Computed values

formula  case  theory  result
transition state in the aqueous cleavage of the Hf-O bond of Hf(OH)3-OTi(OH)3 (a cluster model of doped or mixed HfO2) by acid hydrolysis with H3O⁺  3 further explicit waters, etchant at 1 mol/L, hydrolysis; at this point: Hf-O breaks  B3LYP-D4/C-PCM  distance between the central Hf and the leaving O 2.863 Å
prereaction complex for the ligand exchange HfH(CH3O)3(g) + BH3(g) → HfH2(CH3O)2(g) + BH2OCH3(g)  S = 0  ωB97X-D3(BJ)  d(Hf–O) for the bond broken by the reaction 1.92 Å; Hf–O Mayer BO (bond cleaved in the reaction) 1.05; d(B–H) for the bond broken by the reaction 1.25 Å; B–H Mayer BO (bond cleaved in the reaction) 0.73; hafnium–hydrogen distance for the bond that the reaction forms 2.19 Å; MBO of the Hf–H bond that forms in the reaction 0.23